Computed values

According to BLYP, Ag$_3$Cu$_4$ (#139) has an average DOS within approximately ±0.2 eV of the Fermi level of 0.291 states/eV per atom.